First-principles data

At the r2SCAN+rVV10 level, HfO2 in the antipolar Pbca structure with a cation-site Ce doping level of 18.8% (stress-free, one quasi-random Hf26Ce6O64 cell) shows an effective coordination number of Ce of 6.8, a mean bond length of Ce of 2.268 Å, an effective coordination number of Hf of 6.8, a mean bond length of Hf of 2.141 Å, an effective coordination number of O of 3.4 and a mean bond length of O of 2.157 Å.
According to r2SCAN+rVV10, ZrO2 in the antipolar Pbca structure with a cation-site Ce doping level of 6.25% (clamped to the polar phase's (111) plane at -2% biaxial strain, in its own lowest orientation, one quasi-random Zr30Ce2O64 cell) has an effective coordination number of Ce of 6.8, a mean bond length of Ce of 2.249 Å, an effective coordination number of Zr of 6.8, a mean bond length of Zr of 2.138 Å, an effective coordination number of O of 3.4 and a mean bond length of O of 2.141 Å.
According to r2SCAN+rVV10, Ce-doped m-ZrO2 (P21/c), 3.12 cat% Ce (stress-free, one quasi-random Zr31CeO64 cell) has an effective coordination number of Ce of 6.7, a mean bond length of Ce of 2.250 Å, an effective coordination number of Zr of 6.7, a mean bond length of Zr of 2.144 Å, an effective coordination number of O of 3.4 and a mean bond length of O of 2.147 Å.
At the r2SCAN+rVV10 level, polar o-Hf0.5Zr0.5O2 with 6.25% of the cations replaced by Ce ((001) film at -3% biaxial strain, one quasi-random Hf15Zr15Ce2O64 cell) shows an effective coordination number of Ce of 6.6, a mean bond length of Ce of 2.237 Å, an effective coordination number of Hf of 6.8, a mean bond length of Hf of 2.112 Å, an effective coordination number of Zr of 6.8 and a mean bond length of Zr of 2.123 Å.
According to r2SCAN+rVV10, tetragonal Hf0.5Zr0.5O2 (P42/nmc) whose cation sites are 12.5% La and 6.25% Ce and whose O sites are 3.12% vacant for charge compensation (stress-free, one quasi-random Hf13Zr13La4Ce2O62 cell) (remark: the tetragonal cell is distorted, and is tetragonal only on average) has an effective coordination number of Ce of 7.1, a mean bond length of Ce of 2.309 Å, an effective coordination number of O of 3.4 and a mean bond length of O of 2.173 Å.
At the r2SCAN+rVV10 level, Pca21-phase HfO2 with Ce on 6.25% of cation sites, the Ce dopants taking adjacent cation planes normal to the polar phase's c axis in succession (stress-free, Hf30Ce2O64 cell) shows an effective coordination number of Ce of 6.7, a mean bond length of Ce of 2.256 Å, an effective coordination number of Hf of 6.8, a mean bond length of Hf of 2.134 Å, an effective coordination number of O of 3.4 and a mean bond length of O of 2.138 Å.
According to r2SCAN+rVV10, non-polar orthorhombic (Pbcn) HfO2 with Ce on 3.12% of the cation sites (stress-free, one quasi-random Hf31CeO64 cell) has an effective coordination number of Ce of 5.8, a mean bond length of Ce of 2.224 Å, an effective coordination number of Hf of 5.8, a mean bond length of Hf of 2.082 Å, an effective coordination number of O of 2.9 and a mean bond length of O of 2.085 Å.
At the r2SCAN+rVV10 level, Ce-doped tetragonal Hf0.5Zr0.5O2 (P42/nmc) with 12.5% of the cation sites substituted (clamped to the polar phase's (001) plane at 0% biaxial strain, in its own lowest orientation, one quasi-random Hf14Zr14Ce4O64 cell) shows an effective coordination number of Ce of 7.4, a mean bond length of Ce of 2.295 Å, an effective coordination number of Hf of 6.3, a mean bond length of Hf of 2.134 Å, an effective coordination number of Zr of 6.5 and a mean bond length of Zr of 2.156 Å.
At the r2SCAN+rVV10 level, Y,Ce-codoped m-Hf0.5Zr0.5O2 (P21/c), 12.5% Y and 6.25% Ce per cation site, compensating V_O on 3.12% of O sites (stress-free, one quasi-random Hf13Zr13Y4Ce2O62 cell) (remark: the monoclinic phase is strongly distorted) shows an effective coordination number of Ce of 7.1, a mean bond length of Ce of 2.300 Å, an effective coordination number of O of 3.3 and a mean bond length of O of 2.147 Å.
At the r2SCAN+rVV10 level, polar orthorhombic (Pca21) Hf0.5Zr0.5O2 with Al on 12.5% of the cation sites, Ce on 6.25% of the cation sites and compensating vacancies on 3.12% of the O sites (stress-free, one quasi-random Hf13Zr13Al4Ce2O62 cell) shows an effective coordination number of Ce of 6.7, a mean bond length of Ce of 2.275 Å, an effective coordination number of O of 3.2 and a mean bond length of O of 2.096 Å.
At the r2SCAN+rVV10 level, polar o-HfO2 with 12.5% of the cations replaced by Ce ((001) film at 0% biaxial strain, one quasi-random Hf28Ce4O64 cell) shows an effective coordination number of Ce of 6.7, a mean bond length of Ce of 2.268 Å, an effective coordination number of Hf of 6.8, a mean bond length of Hf of 2.136 Å, an effective coordination number of O of 3.4 and a mean bond length of O of 2.146 Å.
According to r2SCAN+rVV10, tetragonal (P42/nmc) ZrO2 with Ce on 12.5% of the cation sites (clamped to the polar phase's (001) plane at -2% biaxial strain, in its own lowest orientation, one quasi-random Zr28Ce4O64 cell) has an effective coordination number of Ce of 7.6, a mean bond length of Ce of 2.297 Å, an effective coordination number of Zr of 6.6, a mean bond length of Zr of 2.153 Å, an effective coordination number of O of 3.4 and a mean bond length of O of 2.170 Å.
At the r2SCAN+rVV10 level, Ce-doped m-Hf0.5Zr0.5O2 (P21/c), 6.25 cat% Ce (stress-free, one quasi-random Hf15Zr15Ce2O64 cell) shows an effective coordination number of Ce of 6.7, a mean bond length of Ce of 2.250 Å, an effective coordination number of Hf of 6.7, a mean bond length of Hf of 2.131 Å, an effective coordination number of Zr of 6.7 and a mean bond length of Zr of 2.144 Å.
At the r2SCAN+rVV10 level, polar o-HfO2 with 9.38% of the cations replaced by Ce (stress-free, one quasi-random Hf29Ce3O64 cell) shows an effective coordination number of Ce of 6.7, a mean bond length of Ce of 2.264 Å, an effective coordination number of Hf of 6.8, a mean bond length of Hf of 2.135 Å, an effective coordination number of O of 3.4 and a mean bond length of O of 2.142 Å.
At the r2SCAN+rVV10 level, antipolar Pbca Hf0.5Zr0.5O2 co-doped with 6.25% Al and 3.12% Ce on the cation sublattice and charge-compensated by 1.56% vacancies on the O sublattice (stress-free, one quasi-random Zr15Hf14Al2CeO63 cell) shows an effective coordination number of Ce of 5.8, a mean bond length of Ce of 2.236 Å, an effective coordination number of O of 3.4 and a mean bond length of O of 2.122 Å.
At the r2SCAN+rVV10 level, Gd,Ce-codoped m-Hf0.5Zr0.5O2 (P21/c), 6.25% Gd and 3.12% Ce per cation site, compensating V_O on 1.56% of O sites (stress-free, one quasi-random Zr15Hf14Gd2CeO63 cell) shows an effective coordination number of Ce of 6.3, a mean bond length of Ce of 2.255 Å, an effective coordination number of O of 3.4 and a mean bond length of O of 2.142 Å.
At the r2SCAN+rVV10 level, Ce-doped tetragonal Hf0.5Zr0.5O2 (P42/nmc) with 18.8% of the cation sites substituted (stress-free, one quasi-random Hf13Zr13Ce6O64 cell) (remark: the tetragonal cell is distorted, and is tetragonal only on average) shows an effective coordination number of Ce of 7.6, a mean bond length of Ce of 2.311 Å, an effective coordination number of Hf of 6.5, a mean bond length of Hf of 2.124 Å, an effective coordination number of Zr of 6.9 and a mean bond length of Zr of 2.168 Å.